Q: What does RPBE give for SnSiO4 (space group F-43m) (at 1.5 GPa)?
A: The calculated smallest direct gap is 3.200 eV.

Q: What does PET-OMat-S (machine-learned potential) give for Al8P3As5 (space group Pm) (uniaxially strained by -1.2% along [001])?
A: The volume is 22 Å³/atom.

Q: What does PBEsol give for YInGa2O6 (space group R3)?
A: The mean electron mass is 0.26 m_e.

Task: estimate the MACE-MPA-0 (machine-learned potential) result for Ta5TiN3 (space group Cm).
Answer: lowest optical phonon at the zone centre (negative if imaginary) 98.48 cm⁻¹

Q: What does LDA give for CdI2-type PtSe2 ((0001) biaxial strain, ε = -2.25%)?
A: The lowest optical phonon at the zone centre (negative if imaginary) is 169.8 cm⁻¹.

Task: estimate the PBEsol result for fcc Nb.
Answer: mean Fermi velocity 5.117 10⁵ m/s

Q: What does PBEsol give for TaWCN (space group P3m1)?
A: The energy of formation is -0.7 eV/atom.

Measurements on BaTiO3 (P4mm) find a smallest direct gap of 3.05 eV (298 K, optical absorption).
Task: estimate the PBEsol result for tetragonal perovskite BaTiO3.
Answer: calculated smallest direct gap 2.197 eV

Task: estimate the PBE result for Cd5S2Se2Te (space group I-4m2).
Answer: mean electron mass 0.06 m_e

Q: What does r2SCAN+D4 give for Ga2NAs (space group Cm) ((001) biaxial strain, ε = -1%)?
A: The density of states within about 0.4 eV of the Fermi level is 0.057 states/eV per atom.

Q: What does PBEsol give for BaSrZrSnO6 (space group P4/mmm)?
A: The volume is 14 Å³/atom.

Measurements on LiZnAs (F-43m) find a band gap of 1.5 eV (direct).
Task: estimate the B3PW91 result for half-Heusler LiZnAs (space group F-43m).
Answer: calculated smallest direct gap 1.556 eV